Computed values

## chalcopyrite CuAlSe2 [I-42d], C substituting for Se, 3.12% C
r2SCAN results
remark: doubtful
net spin moment of the cell: 0.308 μB
largest spin moment on one atom: 0.137 μB

## Al3B3As4Sb2 [#156]
LDA results
remark: doubtful: it includes the strain energy of another functional's geometry
formation energy: 0.1 eV/atom

## Ca2Zn7Ga [P-4m2], neutral Ga interstitial, 30-atom cell, from the pure elements
HSE06 results
remark: doubtful: it includes the strain energy of another functional's geometry
formation energy: 1.6 eV

## Y2Zn2Al, slab cut parallel to the (100) plane, about 10 Å thick (on the ordered crystal's own axes), with La for the outermost Y
HSE06 results
work function: 2.6 eV